Computed values

Si9Ge3N16 in P1, -1.5% biaxial strain in the (100) plane / GGA-PBE / static dielectric constant 8.6